First-principles data

According to DFT-PBE, Cs5KZnSe4 (space group No. 9) has a hole mass (harmonic mean over directions) of 1.514 m_e and an energy of mixing from K6ZnSe4 and Cs6ZnSe4 in the P63mc structure of 10.32 meV/atom.
At the DFT-r2SCAN level, MgZnCd2O4 (space group No. 6) shows a hole mass (harmonic mean over directions) of 0.594 m_e and an energy of mixing from MgZn3O4 and MgCd3O4 in the Pm structure of -2.174 meV/atom.
According to PBE+D3(BJ), MgCd2Cl6 (space group P-31m) (remark: doubtful) has a hole mass (harmonic mean over directions) of 1.919 m_e.
At the PBE+D3+U level, Cd4Zn2SeSTe4 (space group No. 5) shows a hole mass (harmonic mean over directions) of 0.201 m_e.
At the optB86b-vdW level, WMo2S3Se3 (space group Cm) shows a hole mass (harmonic mean over directions) of 0.758 m_e.
According to DFT-PBE, AlGa2B3P6 (space group No. 8) has a hole mass (harmonic mean over directions) of 0.291 m_e, a shear modulus (Hill average) of 75.36 GPa, a Young's modulus (Hill average) of 181.6 GPa, a highest zone-centre vibration of the computed cell of 706.7 cm⁻¹, an energy of mixing from GaBP2 and AlBP2 in the R3m structure of 0.367 meV/atom and a Poisson's ratio (Hill average) of 0.205.
According to rev-vdW-DF2, ordered W0.5Mo0.5O3 (space group No. 31) has a hole mass (harmonic mean over directions) of 1.850 m_e.
At the DFT-PBEsol level, Cd2Zn8S8TeSe (space group Pm) shows a hole mass (harmonic mean over directions) of 0.314 m_e and an energy of mixing from CdZn4S4Te and CdZn4S4Se in the R3m structure of 0.489 meV/atom.